Computed values

* pristine GaN (10-10) facet, surface Ga atom (bonded to 3 N, and to Mo of the adsorbate; level with the adsorbate-free surface's top heavy atom) beside intact adsorbed Mo(CO)6, 1.01 nm⁻² coverage: r2SCAN+rVV10 min. Ga-N bond distance 1.91 Å, maximum Ga–N bond length 1.96 Å, distance from surface Ga to the bonded Mo atom of the adsorbate 2.96 Å
* hydroxylated wurtzite ZnO(0001), with 5.6 bridging OH per nm², Ga atom (in C4H12GaN2; bonded to 2 N, and to 2 O of the surface) of the adsorbed product of the step O-H* + Ga(NMe2)3 → O-Ga(NMe2)2* + HNMe2, coverage 0.92 per nm²: r2SCAN+rVV10 (remark: the slab has an unscreened polarization field; the product may have lower forms) min. Ga-N bond distance 1.85 Å, maximum Ga–N bond length 2.00 Å, shortest Ga–O bond length to the surface 1.78 Å, longest adsorbate–surface Ga–O bond 1.94 Å, height z (z = 0 at the top heavy atom of the adsorbate-free surface) 1.4 Å